{"formula": "LiAgCu", "sg": "Imm2", "case": "with the lattice vectors of AuAgCu", "xc": "PBEsol", "calculated electronic band gap [eV]": 0.0}
{"formula": "ScNi4In", "sg": "Cmmm", "xc": "r²SCAN", "average volume per atom [Å³/atom]": 14}
{"formula": "CsKZrF6", "sg": "P312", "case": "-4.5% (10-10) biaxial strain", "xc": "HSE06+BSE", "Eb^exc of the direct-exciton ground state [eV]": 3.748, "lowest optically allowed excitonic transition energy [eV]": 6.128, "refractive index at 589 nm including excitonic effects": 1.509}
{"formula": "Be6S5O", "sg": "P31m", "xc": "PET-MAD-S 1.6 (machine-learned potential)", "average volume per atom [Å³/atom]": 13}
{"formula": "Pt2CuZn", "sg": "Pmmm", "xc": "WC", "average volume per atom [Å³/atom]": 14}
{"formula": "Ba4SeTe3", "sg": "Cmmm", "case": "-0.8% (001) biaxial strain", "xc": "r²SCAN", "unit-cell parameter a [Å]": 9.773, "cell length b [Å]": 13.81, "lattice parameter c [Å]": 4.949, "theoretical density [g/cm3]": 5.026, "mean nearest-neighbor separation [Å]": 3.425, "shortest Te–neighbor distance in the first coordination shell [Å]": 3.454}
{"formula": "Cs4PdPtH4", "sg": "Cmmm", "xc": "LDA", "remark": "doubtful: it includes the strain energy of another functional's geometry", "ΔEf [eV per atom]": -0.3}
{"formula": "Cu2ZnSnSe2S2", "sg": "Fmm2", "case": "1 + 1 superlattice", "xc": "PET-OMAD-S (machine-learned potential)", "ΔEf [eV per atom]": -0.4}